- Y4SiSe3 (I4/mmm): r2SCAN calculated density 5.30 g/cm^3, E_hull (compound itself excluded from the hull) -2 meV per atom, atomization energy per atom 5.43 eV atom⁻¹, Fermi-level density of states 0.34 per eV per atom
- CaSn4Te5 (R-3m): r2SCAN+rVV10 calculated density 5.98 g/cm^3, E_hull (compound itself excluded from the hull) 27 meV per atom, atomization energy per atom 3.45 eV atom⁻¹
- mullite-type YMn2O5: r2SCAN+U calculated density 5.28 g/cm^3, E_hull (compound itself excluded from the hull) -46 meV per atom
- Ru6Al5As (Immm): r2SCAN calculated density 8.51 g/cm^3, E_hull (compound itself excluded from the hull) -5 meV per atom, atomization energy per atom 5.54 eV atom⁻¹, Fermi-level density of states 0.60 per eV per atom
- SrCuP (P63/mmc): r2SCAN calculated density 4.87 g/cm^3, E_hull (compound itself excluded from the hull) -124 meV per atom, atomization energy per atom 3.98 eV atom⁻¹, Fermi-level density of states 0.048 per eV per atom
- Ca2V2O7 (calcium pyrovanadate) (P-1): r2SCAN calculated density 3.38 g/cm^3, E_hull (compound itself excluded from the hull) -45 meV per atom, atomization energy per atom 6.04 eV atom⁻¹
- CdInSbTe (R3m): r2SCAN+rVV10 calculated density 5.70 g/cm^3, E_hull (compound itself excluded from the hull) 18 meV per atom, atomization energy per atom 2.64 eV atom⁻¹
- Cu3Cr4Te8 (Imm2): r2SCAN calculated density 6.47 g/cm^3, E_hull (compound itself excluded from the hull) 12 meV per atom, atomization energy per atom 3.28 eV atom⁻¹, Fermi-level density of states 0.22 per eV per atom
- CaTm2O4 (Fd-3m): HSE06 calculated density 6.95 g/cm^3, E_hull (compound itself excluded from the hull) 30 meV per atom
- Ba2LaBiO6 (C2/m): r2SCAN calculated density 7.00 g/cm^3, E_hull (compound itself excluded from the hull) -65 meV per atom, atomization energy per atom 5.33 eV atom⁻¹
- Ba6Sr2Ni (Fm-3m): r2SCAN calculated density 3.41 g/cm^3, E_hull (compound itself excluded from the hull) 33 meV per atom, atomization energy per atom 2.26 eV atom⁻¹, Fermi-level density of states 0.86 per eV per atom
- GaS (gallium(II) sulfide) (R3m): r2SCAN+D4 calculated density 3.92 g/cm^3, E_hull (compound itself excluded from the hull) -92 meV per atom [measured: GaS (P63/mmc): density = 3.86 g/cm³ (298 K)]